DFT results

AlSbI6(100) surface [P2_1/m, No. 11]
functional: r2SCAN+rVV10
γ_surf: 0.1 J/m²

Ba2SrB18 [P4/mmm, No. 123]
functional: r2SCAN meta-GGA
incompressibility: 151 GPa

VFeCo4Ga2 [P4/mmm, No. 123]
functional: r2SCAN meta-GGA
incompressibility: 194 GPa

SrLaMgTaO6 [Pc, No. 7]
functional: r2SCAN meta-GGA
net magnetization: 0.0 μB/atom

c-BAs(110) surface
functional: r2SCAN meta-GGA
ionization energy: 5.3 eV

Ag7CuCr8Hf8S32(001) surface [Fmm2, No. 42]
functional: r2SCAN meta-GGA
remark: may be polar
γ_surf: 0.7 J/m²

MgHf4N5(001) surface [I4/m, No. 87]
functional: r2SCAN meta-GGA
vacuum work function: 1.8 eV

Mg2ZnO3 [P-3m1, No. 164]
functional: HSE06 hybrid DFT
calculated smallest direct band-gap energy Eg,dir: 5.11 eV

Ag8Ge4TeSe4S7 [P1, No. 1]
functional: r2SCAN, without spin-orbit coupling, averaged at 300 K, over all directions
average effective mass of holes: 1.55 m₀

Ni3Si2 [Cmcm, No. 63], F interstitial
functional: r2SCAN meta-GGA
remark: with the framework broken
binding energy Eb of one inserted F atom: 0.67 eV

K7Ca8Bi8CdCl48 [P-3]
functional: r2SCAN meta-GGA
E_f: -1.9 eV per atom

Ba3In4O9 [R32]
functional: r2SCAN meta-GGA
theoretical density: 6.83 g/cm^3
E_hull (compound itself excluded from the hull): 18 meV atom⁻¹
cohesive energy: 4.82 eV per atom